Calculated properties

When PdNi2S4 in I4_1/amd is calculated with N12, the electronic DOS in a window of about ±0.4 eV centered on the Fermi energy is 0.609 states/eV per atom.